LiReO4 in Fd-3m, cubic by DFT-r2SCAN → ΔEf -1.95 eV atom⁻¹; vs observed: LiReO4 (phase not stated): formation enthalpy -253.4 kcal/mol (298 K)